## BiBr (space group P-1), Sn on the Bi site (Sn_Bi) (site 3 of 4), 1-in-16 replacement
r²SCAN+D3(BJ) results
M_tot per cell: 1 Bohr magnetons
maximum site-projected spin moment: 0.276 Bohr magnetons

## Ru2Si (space group Pnma), Ni on the Si site (Ni_Si), 1-in-8 replacement
PET-OMat-S (machine-learned potential) results
substitution energy E_sub: 2.00 eV

## LaPdGe2 (space group Cmcm)
HSE06 results
theoretical energy gap: 0.00 eV

## MnCr2TeO8 (space group Cmmm), (1 0 0) surface, 9.5 Å thick
MS0 results
remark: not the ground state
total magnetic moment per atom: 0.64 μB/atom

## ScCuSeS (space group Cm)
PBEsol results
speed of sound (longitudinal, polycrystalline): 5.302 km/s
isotropic aggregate VS: 2.750 km/s
θD from the mean sound velocity: 345.0 K

## SrAs2S4 (space group P1), neutral Cu interstitial (Cu_i), 35 atoms per supercell, pure elements as reference
HSE06 results
remark: doubtful: it includes the strain energy of another functional's geometry
defect formation energy: 0.39 eV

## Pb2Ti3O8 (space group C2/m), (1 1 0) surface, 5.3 Å thick
PBEsol results
valence band maximum below the vacuum level: 5.62 eV

## AuAl (space group Pnma), Ga substituting for Au, 12.5% Ga
MS0 results
remark: doubtful: the cells may differ in a second way, such as a distortion that only some of them made, so their differences needn't come from the stated change
density of states within about 0.4 eV of the Fermi energy: 0.243 states/eV per atom